Computed values

- MgPtAl3 in P21/m: DFT (r2SCAN) shear modulus 23.3 GPa, Young's modulus 63.3 GPa, Poisson ratio 0.36, density 5.64 g/cm³, hydrostatic bulk modulus 57.3 GPa, universal anisotropy index 17
- PdAg6Au5 in Immm: DFT (r2SCAN) states at Fermi level with spin-orbit coupling 0.23 per eV per atom